Computed values

LAK on r2SCAN geometries run on amorphous In-Ga-Zn oxide (In:Ga:Zn = 1:1:2), Ga atom (bonded to 6 O; 3.71 Å from the defect) at an O vacancy (charge 0; the missing O was bonded to 1 In, 1 Ga and 2 Zn; nearest metals Zn at 1.6 Å, Zn at 1.7 Å, In at 2.1 Å, Ga at 2.9 Å and Ga at 3.7 Å) (remark: such values missed their lab check; a learned potential made the glass; includes a lasting rearrangement of the glass; the sign means little, as η is near 1) finished: quadrupole coupling C_Q of ⁷¹Ga = -14.0 MHz